1. F diffusion along the bcc Mo Σ5[001](310) STGB: RPBE (remark: the same calculation in r2SCAN missed its lab check) energy of the substitutional F above the most stable state of F there 0.70 eV, energy of the interstitial F above the most stable state of F there 0.00 eV